Calculated properties

At the r2SCAN level, a Zn15Hf16GeO48(10-14) slab (R3, No. 146) shows a surface energy γ of 1.4 J/m².